DFT results

LuIrGe (Pnma), r2SCAN structure, axes b < a < c
functional: HSE06
ρλ along the a axis at constant λ: 67.1 ×10⁻¹⁶ Ω m²
(ρ₀λ)_b, constant mean free path: 43.6 ×10⁻¹⁶ Ω m²
resistivity–mean free path product for transport along c, constant-λ approximation: 45.4 ×10⁻¹⁶ Ω m²
ρλ (constant λ, from direction-averaged σ): 50.1 ×10⁻¹⁶ Ω m²

amorphous In-Ga oxide (In:Ga = 3:1), In atom (neighbours O at 2.01, 2.07, 2.09 and 2.10 Å; nearest metal Ga at 3.23 Å; 4.42 Å from the defect) at an O vacancy (charge +1; the missing O was bonded to 3 In and 1 Ga; nearest metals Ga at 1.7 Å, In at 1.9 Å, In at 2.4 Å, In at 3.2 Å and Ga at 3.4 Å)
functional: LAK on r2SCAN geometries
remark: not checked against measurements; a learned potential made the glass; it may ionize in a larger cell; the isotropic part lacks core polarization; this form is never the stable one in HSE06
¹¹⁵In Fermi contact hyperfine coupling: 157 MHz
¹¹⁵In hyperfine coupling tensor principal component (smallest in magnitude): 152 MHz
¹¹⁵In A-tensor principal value (middle by absolute value): 153 MHz
principal value of A(¹¹⁵In) with the largest magnitude: 168 MHz

otherwise H-saturated Ge(001)(2×1), reaction GeH4(g) → GeH3* + H* (dissociative adsorption) at the two atoms of one dimer (bare Ge and bare Ge), 2.56 nm² surface cell
functional: RPBE//r2SCAN+rVV10
remark: not checked against measurements
precursor-state adsorption energy before reaction (negative = bound): 0.18 eV
ΔE<sub>rxn</sub> from the separated reactants to the product: -1.10 eV

gaseous CrO(OH)⁻, quintet, anion of: hydroxooxochromium
functional: B2GP-PLYP-D3(BJ)//ωB97X-D3(BJ)
ΔE<sub>elec</sub>(triplet − quintet): 0.34 eV

amorphous In-Ga-Zn oxide (In:Ga:Zn = 4:1:1), 12 non-hydroxyl O atoms (those within 4 Å of the defect) at interstitial H (charge +1; as a hydroxyl; nearest metals In at 2.4 Å, In at 2.6 Å, In at 2.7 Å, Zn at 2.7 Å and In at 3.1 Å)
functional: r2SCAN
remark: not checked against measurements; a learned potential made the glass; without the cell's charged background, about 0.2 eV higher per unit of positive charge
mean initial-state ΔE<sub>B</sub>(O 1s) relative to the same atoms with no defect: 0.15 eV

polar orthorhombic (Pca21) HfO<sub>2</sub> with Ca on 3.12% of the cation sites and compensating vacancies on 1.56% of the O sites, (111) thin film, in-plane biaxial strain +3%, one Hf<sub>31</sub>CaO<sub>63</sub> quasirandom supercell, homogeneous ferroelectric switching along the polar/spacer layer-exchange path
functional: LDA
remark: the same calculation in r2SCAN+rVV10 missed its lab check; another path to the same state is lower; real films switch at far lower fields
theoretical intrinsic coercivity from the steepest slope of the polarization-reversal path, forward: 16.2 MV/cm
homogeneous-switching coercive field from the path's steepest slope, backward: 15.3 MV/cm

TiO<sub>2</sub>(001) (anatase, hydroxylated, terminal OH at 4.7 nm⁻²), surface Ti atom (bonded to 4 O, and to O of the adsorbate; 1.5 Å below the adsorbate-free surface's top heavy atom) beside the adsorbed product of the step OH* + CF3COOH → O2CCF3* + H2O, θ = 0.78 nm⁻²
functional: HSE06 ΔSCF on r2SCAN+rVV10 geometries
remark: its lab check passed, but had no case like this; the real surface's full reconstruction is left out; its calibration, in a metal, may not carry over; the product may have lower forms; less sure for a transition metal in a compound
BE(Ti 2p3/2) relative to E<sub>vac</sub> of the surface prior to adsorption (single-line experimental calibration): 463.73 eV

OsSi (Pm-3m), r²SCAN geometry
functional: r2SCAN + spin-orbit coupling
ballistic conductance per unit area across the (001) plane: 0.349 ×10¹⁵ S/m²
ballistic conductance per unit area across the (110) plane: 0.333 ×10¹⁵ S/m²
ballistic conductance per unit area across the (111) plane: 0.332 ×10¹⁵ S/m²

AlN, point defect Au<sub>Al</sub>, most stable configuration of each charge state
functional: DD-r2SCAN
remark: not checked against measurements
lowest of the three principal elastic dipole components, charge -1, Fermi level pinned to the VBM (positive = lattice dilation): 5.9 eV
middle eigenvalue of the elastic dipole tensor, charge state -1, E<sub>F</sub> at the valence band maximum (positive for lattice expansion): 19.0 eV
largest principal value of the elastic dipole tensor in charge state -1 with the Fermi level at the VBM (positive for lattice expansion): 19.0 eV

amorphous InGaZnO<sub>4</sub> (a-InGaZnO<sub>4</sub>), O atom (bonded to 2 In and 2 Zn; 3.44 Å from the defect) at interstitial H (charge -1; as a hydroxyl; nearest metals Zn at 2.4 Å, Zn at 2.4 Å, Zn at 2.5 Å, In at 2.7 Å and Ga at 2.8 Å)
functional: r2SCAN
remark: such values missed their lab check; a learned potential made the glass; metals trap two of the electrons, and in HSE06 such forms are almost never as stable as charge +1; includes a lasting rearrangement of the glass
electric quadrupole coupling constant C_Q of the O-17 nucleus: 1.14 MHz
quadrupole asymmetry parameter η: 0.80

wz-Al<sub>0.75</sub>Sc<sub>0.25</sub>N with a cation-site Ga concentration of 8.33%, (0001) layer biaxially strained by +2%, one Al<sub>32</sub>Sc<sub>12</sub>Ga<sub>4</sub>N<sub>48</sub> quasirandom cell, no configurational averaging
functional: LDA
remark: the same calculation in r2SCAN+rVV10 missed its lab check
ε∞ (E ⊥ c): 5.29
ε<sub>∞</sub>,∥: 5.58

gaseous Ir(OMe)⁺, quartet, cation of: methoxoiridium
functional: B2GP-PLYP-D3(BJ)//ωB97X-D3(BJ)
remark: the doublet is spin-contaminated, so the true gap may differ much
electronic energy of the S = 1/2 state relative to the S = 3/2 state: 0.30 eV

single Ni atom adsorbed on Mo(110)
functional: transition-state theory on r2SCAN+rVV10
remark: this method missed its lab check on barriers
Γ<sub>hop</sub> per path in the easiest direction at 25 °C: 110000 s⁻¹
Γ<sub>hop</sub> per path in the easiest direction at 100 °C: 2.9e+06 s⁻¹
Γ<sub>hop</sub> per path in the easiest direction at 250 °C: 1.2e+08 s⁻¹
Γ<sub>hop</sub> per path in the easiest direction at 400 °C: 9.9e+08 s⁻¹

gas-phase dissociative electron attachment e⁻ + AlCl2(OtBu) → AlCl(OtBu) + Cl⁻
functional: r2SCAN-D4//ωB97X-D3(BJ)
remark: not checked against measurements
thermodynamic threshold (T = 0 K): 1.38 eV

4H-SiC, point defect W<sub>C</sub>, 4H, C h-site, q = 0, off-site relaxed W, akin to an interstitial plus adjacent vacancy, n<sub>def</sub> = 1 × 10^20 cm^-3
functional: PBEsol (partly with r2SCAN force constants) + T-matrix and Boltzmann transport
remark: the same calculation in r2SCAN missed its lab check; from a small supercell, whose images affect the defect strongly
mean defect-induced phonon scattering rate at 2 THz: 6.1 ns⁻¹
mean defect-induced phonon scattering rate at 3 THz: 110 ns⁻¹
mean defect-induced phonon scattering rate at 4 THz: 700 ns⁻¹
mean defect-induced phonon scattering rate at 6 THz: 140 ns⁻¹
mean defect-induced phonon scattering rate at 8 THz: 200 ns⁻¹
mean defect-induced phonon scattering rate at 12 THz: 190 ns⁻¹

slab model of the orthorhombic Pca21 ZrO<sub>2</sub> (001) surface (free-standing, 6 cation layers), polar axis along c, 1×2 supercell (53 Å²) with 2 OH⁻ adsorbed on the positive surface and 2 H⁺ on the negative surface, 1 Sr substituting for Zr and 1 oxygen vacancy, dopants in the outermost cation layer of the positive polar surface
functional: r2SCAN+rVV10
remark: not checked against measurements
average effective coordination number of Sr: 6.8
mean Sr bond distance: 2.629 angstrom
average Bader effective charge of Sr: 1.66 e
closest Sr-to-O-vacancy distance: 2.22 angstrom
average bond vector change in regions remote from the dopants: 0.02 angstrom

Bi adatom defect on a suspended 1T-PtS<sub>2</sub> monolayer
functional: HSE06
remark: depends on the cell's size; not checked against measurements
binding energy of the free neutral atom to the sheet (positive if bound): 0.50 eV

the bcc Mo(110) / C40 NbSi2(0001) junction, listed from the bottom up, matched at 11:4 surface cells, strained by up to 2.4%, each crystal's close-packed rows turned from the last one's by 11°
functional: PBEsol + Landauer transport
remark: the same calculation in r2SCAN missed its lab check on sharp joins of pure metals; an idealized interface
ASR (area-specific resistance): 2.13 fΩ m²
electron reflection coefficient R (mean), bottom Mo side incidence: 78.6 %
mean backscattering probability for electrons from the upper NbSi<sub>2</sub>: 29.9 %
conductance per area from the Landauer formula: 0.2542 ×10¹⁵ S/m²

graphite(0001) slab, one impact of a neutral 48 eV Ar atom, perpendicular incidence, nominal impact point 0.1 Å from the midpoint of the top layer's widest interatomic gap, incidence axis 1.32 and 1.36 Å from C atoms in that layer, T<sub>s</sub> = 0 K, depth zero at the host's topmost atom and increasing into the bulk
functional: r2SCAN molecular dynamics
remark: one trajectory, not a mean
kinetic energy of the impinging particle at a simulation time of 0.9 fs: 48.02 eV
kinetic energy of the impinging particle at a simulation time of 5.1 fs: 47.53 eV
kinetic energy of the impinging particle at a simulation time of 9.5 fs: 44.07 eV
kinetic energy of the impinging particle at a simulation time of 14.2 fs: 30.72 eV
kinetic energy of the impinging particle at a simulation time of 16.4 fs: 22.17 eV
kinetic energy of the impinging particle at a simulation time of 22.6 fs: 6.19 eV

defect complex V_O + 2 H near the heterointerface of an amorphous HfO<sub>2</sub> film on amorphous In<sub>2</sub>O<sub>3</sub>, within non-crystalline In<sub>2</sub>O<sub>3</sub>, 6.5 Å from interface no. 1
functional: r2SCAN
remark: one site in one model; a lower structure may be missing; the passivant doesn't stay bonded at the defect; a nearby site is lower; a lower state of another sort isn't counted; includes a wider rearrangement of the stack; an unsure charge correction; not checked against measurements
−ΔE for the capture of 2 free H atoms, E<sub>F</sub> at the VBM of a-In<sub>2</sub>O<sub>3</sub>: 10.19 eV
energy released on binding 2 free H atoms, for E<sub>F</sub> at mid-gap of amorphous In<sub>2</sub>O<sub>3</sub>: 9.06 eV
binding energy of 2 H relative to free atoms (positive = bound), with the Fermi level at the conduction band minimum of amorphous In<sub>2</sub>O<sub>3</sub>: 7.94 eV

amorphous In-Ga-Zn oxide (In:Ga:Zn = 2:1:1), Zn atom (bonded to 4 O; 3.65 Å from the defect) at an O vacancy holding two H (charge 0; as two H on metals; the missing O was bonded to 1 In, 1 Ga and 1 Zn; nearest metals Zn at 1.5 Å, Ga at 2.0 Å, In at 2.2 Å, Ga at 2.8 Å and Zn at 3.7 Å)
functional: r2SCAN
remark: not checked against measurements; a learned potential made the glass; with the core hole its sign may differ
initial-state Zn 1s core-level binding energy shift relative to the Zn average in the defect-free film: 0.47 eV
initial-state Zn 1s core-level binding energy shift relative to the same atom in the defect-free structure: 0.40 eV

V_O + H near the interface of a-Al<sub>2</sub>O<sub>3</sub> on a-In<sub>3</sub>GaZn<sub>2</sub>O<sub>8</sub>, within non-crystalline In<sub>3</sub>GaZn<sub>2</sub>O<sub>8</sub>, 0.4 Å from interface no. 1
functional: HISS
remark: one site in one model; not checked against measurements
E<sub>bind</sub> of H (isolated-atom reference, positive = stable against loss of the atom), same charge +1 with and without the atom: 3.57 eV

2H-WSe2 (P63/mmc) with Ta on 2% of the W sites (3.2×10²⁰ cm⁻³), bulk layered crystal, periodic array of neutral dopants, at the undoped r2SCAN+rVV10 lattice, no spin-orbit coupling
functional: LAK on r2SCAN+rVV10 geometries
remark: not checked against measurements
hole–dopant scattering potential (rms matrix element × cell volume) for states 1.16 Å⁻¹ apart and 0.22 eV from the band edge: 23 eV Å³

nitrogen substituting for oxygen in amorphous indium gallium zinc oxide (In:Ga:Zn = 1:1:4), O site originally coordinated by two Ga at 1.84 and 1.88 Å and two Zn at 2.02 and 2.25 Å
functional: HSE06 (relaxed in HSE06)
remark: a learned potential made the glass; not checked against measurements, and a related check on crystals missed; one site in one model; includes a lasting rearrangement of the glass
V_O filling energy per ½N<sub>2</sub> (charge 0 vacant, -1 occupied, ε<sub>F</sub> at the CBM, negative if energy is released): 0.11 eV
V_O filling energy per ½N<sub>2</sub> (charge +2 vacant, -1 occupied, ε<sub>F</sub> at the CBM, negative if energy is released): -0.20 eV

polar o-ZrO<sub>2</sub> co-doped on the cation sublattice with Y (6.25%) and Nb (6.25%), (001) thin film, in-plane biaxial strain 0%, one Zr<sub>28</sub>Y<sub>2</sub>Nb<sub>2</sub>O<sub>64</sub> quasirandom supercell, homogeneous ferroelectric switching along the polar/spacer layer-exchange path
functional: r2SCAN+rVV10
remark: not checked against measurements
switching barrier E<sub>b</sub>: 33.0 meV per formula unit
energy difference between the reversed and initial states at fixed dopant positions: -1.6 meV per formula unit
P<sub>s</sub> along c (ΔP/2): 53.1 μC/cm2

the reaction CCHCCHCHCHCO* → CCHCHCHCCHC* + O* on Rh(111)
functional: RPBE//rev-vdW-DF2
reaction barrier measured from the adsorbed reactant: 1.65 eV

the reaction SiI2* → SiI* + I* on Si-terminated NbSi2(10-12)
functional: rev-vdW-DF2
remark: this method missed its lab check; the surface itself rearranges
reaction barrier measured from the adsorbed reactant: 0.07 eV

NiSi<sub>2</sub> (Fm-3m), self-supporting film (orientation (111), thickness 1.55 nm), slab of 15 atomic planes cleaved to leave Si 0.78 Å above the underlying Ni plane on each face, conduction along [10-1] at 300 K
functional: r2SCAN
remark: not checked against measurements
ballistic-limit G/W: 9.58 G₀/nm
ballistic conductance per unit cross-sectional area: 0.478 ×10¹⁵ S/m²
bulk-normalized ballistic conductance per area: 0.866
electrical conductivity normalized to the bulk value for the same constant relaxation time: 0.808

H-loss channel forming SnH⁻ in DEA to gaseous SnH<sub>2</sub>
functional: PBE0-D3(BJ)//ωB97X-D3(BJ)
remark: not checked against measurements
thermodynamic threshold (T = 0 K): 1.28 eV

wurtzite GaN with compensating vacancies on 4.17% of the cation sites and compensating vacancies on 4.17% of the N sites, stress-free, Ga46N46 cell
functional: r2SCAN
a-axis lattice constant: 3.195 angstrom
c: 5.210 angstrom

Si, (V<sub>Si</sub>–H<sub>i</sub>) defect complex, charge 0, Cs symmetry, local vibrational mode: the 2nd highest of 3, a bend or wag of H across its bond to Si
functional: PBEsol at r2SCAN's lattice
harmonic vibrational frequency (64-site supercell, single k-point): 560 cm⁻¹

reaction Cu(P(CH3)3)(acac)(g) + 34 Al(CH3)2Cl(g) → CuAl2(s) + 15 AlH(CH3)2(g) + 17 Al(CH3)Cl2(g) + P(CH3)3(g) + CH2CCHCCH(g) + 3/2 C2H2(g) + 2 CO(g) + 16 CH3(g), acac: acetylacetonate
functional: optB88-vdW//rev-vdW-DF2
remark: this method missed its lab check, putting depositions too far uphill
reaction energy (electronic): 50.08 eV
ΔG<sub>rxn</sub> (200 °C, each gas at 1 bar): 34.47 eV
ΔG<sub>rxn</sub> (300 °C, each gas at 1 bar): 31.96 eV
ΔG<sub>rxn</sub> (400 °C, each gas at 1 bar): 29.41 eV